Computed values

[PET-OMat-S (machine-learned potential)] tetragonal SrTiO3 (space group I4/mcm), ε_[001] = +2%, uniaxial: frequency of the lowest Γ-point optical mode (negative values denote imaginary frequencies) = -218.4 cm-1
[GGA-PBEsol] O3 S3 W2 (space group Cmmm): lattice parameter along the a axis = 8.471 Å, lattice constant b = 9.336 Å, unit-cell edge length c = 3.788 Å, density = 5.674 g/cm³, mean nearest-neighbour distance = 2.063 Å
[SevenNet-0 (machine-learned potential)] Eu3 Ga1 O1 (space group Pm-3m): V/N = 24.5 Å³/atom
[GGA-PBEsol] YInGaN3 (space group Imm2), on the lattice of YInAlN3: mean nearest-neighbour distance = 2.187 Å, avg. NN distance at the Ga site (6 neighbors) = 2.209 Å
[PBE+D3(BJ)] Cl2 Cu1 F2 In1 (space group P4mm): density = 4.668 g/cm³, mean nearest-neighbour distance = 2.272 Å, lattice parameter along the a axis = 3.623 Å, unit-cell edge length c = 7.784 Å, avg. NN distance at the In site (4 neighbors) = 2.087 Å
[r2SCAN+D3(BJ)] Ga6 Se2 Te7 (space group C2/m): density = 6.396 g/cm³, mean nearest-neighbour distance = 2.634 Å, lattice parameter along the a axis = 6.884 Å, lattice constant b = 11.91 Å, unit-cell edge length c = 9.601 Å, β angle of the conventional unit cell = 104.3 degrees
[r²SCAN] Pt2AuCuAl12 (space group P3m1), at 20 GPa: lattice parameter along the a axis = 4.158 Å, unit-cell edge length c = 15.04 Å, density = 7.185 g/cm³, mean nearest-neighbour distance = 2.442 Å, avg. NN distance at the Au site (8 neighbors) = 2.559 Å
[PW91] O2 Pt1, 2D form, ε_biax = +0.8% in plane: ionization energy = 7.20 eV
[GGA-PBE] B2 Ir5 Mn2 Ti1 (space group P4/mbm): lattice parameter along the a axis = 9.451 Å, unit-cell edge length c = 2.961 Å
[r²SCAN] ordered ScTe0.5Se0.5 (space group P3m1), ε_[1-100] = -0.75%, uniaxial: electronic DOS in a window of about ±0.4 eV centered on the Fermi energy = 0.544 states/eV per atom
[PBE+D3(BJ)] MoReS3Se (space group P3m1), +0.5% biaxial strain in the (0001) plane: lattice parameter along the a axis = 3.151 Å, unit-cell edge length c = 12.30 Å, density = 7.183 g/cm³, mean nearest-neighbour distance = 2.418 Å, shortest Mo nearest-neighbour distance = 2.401 Å, largest Mo–ligand distance in the first coordination shell = 2.403 Å
[GGA-PBEsol] K2 Nb1 O6 Ta1 (space group P4mm), +2% biaxial strain parallel to (001) (remark: doubtful): m_h* (harmonic average over directions) = 1.567 m_0